DFT results

Al3As2Sb (Imm2, #44) by revPBE → E_form -0.39 eV atom⁻¹
rutile tin dioxide, +1.5% shear strain between [100] and [001] by PBE → min. optical phonon freq. at Γ (imag. as negative) 108.8 cm-1
S3SeSn2 (P3m1, #156) by LDA (VWN) → calculated band gap Eg 0.46 eV
Al4As3Sb (P3m1, #156) by r²SCAN+D3(BJ) → calculated direct gap Eg,dir 1.047 eV
WMoS3Se (P3m1), -2.4% uniaxial strain along [0001] by GFN1-xTB (tight binding) → V/N 17.4 Å³ per atom
rock-salt tantalum carbide, +2.25% biaxial strain in the (110) plane by PET-OMat-S (machine-learned potential) → elastic strain energy 19.65 meV per atom, mean biaxial stress (tension positive) 12.29 GPa
S3Se3Sn2Ti (Cm, #8) by rev-vdW-DF2 → V/N 23.6 Å³ per atom
Pb2ScBiO6 (P4/mmm) by PBE → V/N 14.8 Å³ per atom
EuIn2Ir4Si4 (I-42m, #121) by PBE+U → E_form -0.65 eV atom⁻¹
SeTeW (P-6m2, #187), -1.5% biaxial strain in the (0001) plane by PBE+D3(BJ) (remark: without LO-TO splitting) → top zone-centre optical mode 298 cm-1
AgCl2Na (P-3m1, #164), -1.5% biaxial strain in the (0001) plane by PBEsol → unit-cell parameter a 3.875 angstrom, unit-cell parameter c 19.17 angstrom, density 4.032 g/cc, average nearest-neighbor distance 2.744 angstrom, d_min(Cl–first shell) 2.721 angstrom, maximum distance from Cl to its first-shell neighbors 2.777 angstrom
FeTaS4 (Cmmm), -0.5% biaxial strain in the (001) plane by PBE → unit-cell parameter a 7.829 angstrom, b-axis length 8.123 angstrom, unit-cell parameter c 3.426 angstrom, density 5.564 g/cc, average nearest-neighbor distance 2.307 angstrom, d_min(S–first shell) 2.240 angstrom
Co2NiRuSi8 (P2/m, #10) by MACE-MPA-0 (machine-learned potential) → V/N 13.6 Å³ per atom
CNRu2Ti4 (P-3m1, #164) by rSCAN → DOS within ~0.2 eV of EF 0.472 states/eV per atom
TiPt3Si3Ge (Pm) by PBEsol → V/N 15.4 Å³ per atom
As2Ga3P (I-4m2, #119) by LDA → unit-cell parameter a 3.920 angstrom, unit-cell parameter c 16.58 angstrom, density 5.084 g/cc, average nearest-neighbor distance 2.389 angstrom